(101)-oriented α-cristobalite SiO2 with a single-silanol surface concentration of 4.9 × 10¹⁴ cm⁻², O atom (in C9H17N2O3Zr; bonded to H and O; accepting an H bond from O, donating an H bond to O) of the adsorbed product of the step O-Zr(C5H5)(NMe2)2* + O3 → O-Zr(C5H5)(NMe2)(NMeCH2-OOOH)* (earlier: ZrCp(NMe2)3 binds at O-H and loses NMe2 as HNMe2), surface coverage 0.61 nm⁻² by r2SCAN ΔSCF on r2SCAN+rVV10 geometries (remark: not checked against measurements; the product may have lower forms) => O 1s initial-state shift vs O bound to O in gaseous O3 -1.12 eV